DFT results

Within HSE, RbNaCu$_2$F$_6$ (P4/mmm) is found to have a max abs(m) in Cu atomic spheres of 0.86 μ_B. Within HSE, Na2PaIrO6 (C2/m) is found to have a max abs(m) in Ir atomic spheres of 0.90 μ_B and a max abs(m) in O atomic spheres of 0.14 μ_B.